{"compound": "NOBr", "space_group": "Pnma", "method": "an optimally tuned hybrid (PBE-based)", "tuned SR EXX fraction [%]": 39.0, "mean-square spread of the Wannier orbital chosen for optimal tuning [Å²]": 2.91}
{"compound": "KCuHfS3 (potassium copper hafnium sulfide)", "space_group": "Cmcm", "method": "an optimally tuned hybrid (PBE-based)", "tuned SR EXX fraction [%]": 22.7, "mean-square spread of the Wannier orbital chosen for optimal tuning [Å²]": 0.70}
{"compound": "ZnSO4", "space_group": "P-1", "method": "an optimally tuned hybrid (PBE-based)", "tuned SR EXX fraction [%]": 41.6, "mean-square spread of the Wannier orbital chosen for optimal tuning [Å²]": 3.19}
{"compound": "K2PoO3", "space_group": "Cm", "method": "an optimally tuned hybrid (PBE-based)", "tuned SR EXX fraction [%]": 21.9, "mean-square spread of the Wannier orbital chosen for optimal tuning [Å²]": 3.59}
{"compound": "CsMgI3", "space_group": "Pm-3m", "method": "an optimally tuned hybrid (PBE-based)", "tuned SR EXX fraction [%]": 46.3, "mean-square spread of the Wannier orbital chosen for optimal tuning [Å²]": 2.58}
{"compound": "BiSb3O8", "space_group": "C2", "method": "an optimally tuned hybrid (PBE-based)", "tuned SR EXX fraction [%]": 23.9, "mean-square spread of the Wannier orbital chosen for optimal tuning [Å²]": 0.93}
{"compound": "α-NaSbS2", "method": "an optimally tuned hybrid (PBE-based)", "tuned SR EXX fraction [%]": 26.8, "mean-square spread of the Wannier orbital chosen for optimal tuning [Å²]": 1.99}
{"compound": "tetragonal BiOI", "space_group": "P4/nmm", "method": "an optimally tuned hybrid (PBE-based)", "tuned SR EXX fraction [%]": 34.4, "mean-square spread of the Wannier orbital chosen for optimal tuning [Å²]": 3.27}